With HSE06 hybrid DFT, we obtain for MoW2Ta [Fm-3m] a theoretical band gap of 0.00 eV.
Calculations on a (0 1 0) slab of Ag5Te2Se [C2/c] (13.4 Å thin film) with HSE03 yield a theoretical band gap of 0.00 eV.
Calculations on CoCu2Br4 [I-42m] with GW (G0W0 from r²SCAN) yield a theoretical band gap of 2.64 eV.
Calculations on the (110) surface of SnSi2Ge3 [Cmc21] (7.9 Å film, hydrogen-capped) with r2SCAN meta-GGA yield a theoretical band gap of 1.68 eV.
With PBEsol+DMFT, we obtain for a thin film exposing the (110) face of GaV2 (with a thickness of about 11 Å) a theoretical band gap of 0.00 eV.
With HISS, we obtain for a (1 1 0) slab of CuAgLa2 [P4/mmm] (10.5 Å thin film) a theoretical band gap of 0.00 eV.
With DFT (PBEsol), we obtain for a (1 1 0) slab of CrK3H6 [Fm-3m] (5.9 Å thin film) a theoretical band gap of 1.80 eV.
Calculations on Zr2Rh2InGa [Amm2] with r2SCAN meta-GGA yield a theoretical band gap of 0.00 eV.
Calculations on TlMoOI4 [C2] with HISS (remark: not the ground state) yield a theoretical band gap of 1.30 eV.
Calculations on a (1 0 1) slab of copper aluminum diselenide [P42/m] (16.7 Å thin film) with TASK yield a theoretical band gap of 2.92 eV. Experiment gives bulk CuAlSe2 (I-42d) a band gap of 2.67 eV (direct).
Calculations on a (0 1 0) slab of PtPd2Ge2 [Cmc21] (13.6 Å thin film) with MS-B86bl yield a theoretical band gap of 0.00 eV.
With TASK, we obtain for a (1 0 0) slab of strontium selenite [P21/m] (16.9 Å thin film) (remark: doubtful) a theoretical band gap of 4.93 eV.
With HSE12, we obtain for the (110) surface of SnSiGe2 [Imm2] (11.8 Å film, hydrogen-capped) a theoretical band gap of 1.74 eV.
With rSCAN, we obtain for cesium lead bromide [Cmcm] a theoretical band gap of 3.13 eV.
Calculations on a (1 1 0) slab of CuMg4O5 [I4/mmm] (4.2 Å thin film) with HSEsol yield a theoretical band gap of 2.18 eV.
With revPBE0, we obtain for PbSnZnCdAs4 [I-4] a theoretical band gap of 0.45 eV.